Calculated properties

Compound, System, Theory, Remark, Energy relative to the polar Pca21 phase [meV per formula unit]
tetragonal (P42/nmc) Hf0.5Zr0.5O2 with Sm on 6.25% of the cation sites and compensating vacancies on 1.56% of the O sites, "stress-free, one quasi-random Hf15Zr15Sm2O63 cell", DFT-PBEsol, "the same calculation in r2SCAN+rVV10 missed its lab check; the tetragonal cell is distorted, and is tetragonal only on average", 13.2
charge-compensated Pb-doped tetragonal HfO2 (P42/nmc) with Pb on 3.12% of cation sites and vacancies on 1.56% of O sites, "relaxed lattice parameters and positions (zero stress), one Hf31PbO63 SQS, no configurational averaging", HSE06 on r²SCAN+rVV10 geometries, "the same calculation in r2SCAN+rVV10 missed its lab check; the tetragonal cell is distorted, and is tetragonal only on average", 54.2
Hf0.5Zr0.5O2 in the antipolar Pbca phase with Mo substituting on 12.5% of cation sites and cation vacancies on 6.25% of cation sites compensating the charge, "relaxed lattice parameters and positions (zero stress), one Zr14Hf12Mo4O64 SQS, no configurational averaging", DFT (LDA), not checked against measurements, -11.9
"germanium-doped Hf0.5Zr0.5O2, monoclinic P21/c polymorph, 3.12% cation-site doping", "relaxed lattice parameters and positions (zero stress), one Zr16Hf15GeO64 SQS, no configurational averaging", DFT (LDA), not checked against measurements, -41.5